Computed values

When a shorted capacitor of polar (Pca21) Hf0.5Zr0.5O2 (001) between Mo(110) electrodes (8 cation planes thick, ordered alloy, bcc Mo strained to fit the film, abrupt single-domain model, polarization counted from cubic fluorite, with Zr in place of all the outermost cations at its top interface, polarized away from the top interface, at the interface that the polarization points away from) is calculated with r²SCAN+rVV10 (remark: not checked against measurements), the surface density of contacts between the film's O and the electrode's Mo is 17.7 per nm², the minimum distance between O in the film and Mo in the electrode is 2.06 Å, the mean contact distance d(O_film–Mo_electrode) is 2.16 Å, the surface density of contacts between the film's Zr and the electrode's Mo is 27.8 per nm², the minimum distance between Zr in the film and Mo in the electrode is 2.99 Å and the mean contact distance d(Zr_film–Mo_electrode) is 3.41 Å.